First-principles data

PBE+D3(BJ) predicts that an ultrathin sheet of Hf1 Nb1 S6 Zr1 (space group Cm, No. 8) (2 layers) has an electron work function of 5.45 eV.
PBEsol+D3(BJ) gives a (100)-oriented In2 S2 Se1 surface (space group C2, No. 5) (19.8 Å film) a VBM depth below vacuum of 5.95 eV.